DFT results

Within LDA on r²SCAN+rVV10 geometries, a free-standing (010) film of 6 cation layers cut from polar orthorhombic (Pca21) Hf0.5Zr0.5O2 (polar axis c, Hf and Zr in alternate planes, with 2 × (O replaced by NH) on each face per 27 Å² cell) (remark: not checked against measurements; sensitive to the arrangement of H) is found to have an absolute vacuum-level difference between the two surfaces of 0.02 eV.